Formula & Case & Functional & Remark & Result \\
\hline
pristine W(110) & ordered monolayer of the phosphonic acid C6H7O3P (R-PO(OH)2 → RPO3* + H2, R = phenyl), grafting density 4.04 molecules/nm², 2 per simulation cell & optB88-vdW on rev-vdW-DF2 geometries & not checked against measurements & ΔE_rxn per molecule (vs uncoated surface + gas, negative if favourable) -4.00 eV \\
neutral La atom interacting with a neutral Ir atom in vacuum & lowest-lying state found, classical elastic scattering, repulsive part of the interaction, La initially at rest, vs. Ir lab kinetic energy & scalar-relativistic r²SCAN & not checked against measurements & S_n(E = 238 eV) 621 eV Å²; S_n(E = 715 eV) 1290 eV Å²; S_n(E = 2384 eV) 2590 eV Å²; S_n(E = 7151 eV) 4410 eV Å² \\
adlayer of TiCp on Al-terminated Al3Ti(110) & in-plane cell area 1.4 nm² & r²SCAN+rVV10//rev-vdW-DF2 & not checked against measurements & average formation energy per adsorbate at a coverage of 0.7 nm⁻², relative to bulk Ti and gas-phase CH4 and H2 4.30 eV; average formation energy per adsorbate at a coverage of 2.1 nm⁻², relative to bulk Ti and gas-phase CH4 and H2 4.42 eV; average formation energy per adsorbate at a coverage of 3.6 nm⁻², relative to bulk Ti and gas-phase CH4 and H2 4.63 eV \\
SiGe (F-43m) with Al on 3.12% of the Ge sites (7.3×10²⁰ cm⁻³) & ordered alloy, periodic array of neutral dopants, at the undoped r2SCAN lattice, no spin-orbit coupling & DFT-r2SCAN & not checked against measurements & Ω_cell × rms hole–dopant matrix element M_kk′ for k and k′ 0.57 Å⁻¹ apart at 0.34 eV from the band edge 61 eV Å³ \\